Calculated properties

Within PBEsol on HSE06 geometries, tin at the arsenic position in zinc blende GaAs [F-43m] (charge 0, spin 1/2, about C1 symmetry, nucleus: As with 4 Ga at 2.45 to 2.48 Å, 3.98 Å from the atom with the most spin) (remark: probably depends on the cell's size; sensitive to the k-mesh; the isotropic part lacks core polarization; in a test radical the isotropic part was over 25% off the all-electron value) is found to have a Fermi contact hyperfine constant of ⁷⁵As of 13.7 MHz and a ⁷⁵As anisotropic hyperfine constant b (A∥ = a + 2b) of 16.7 MHz.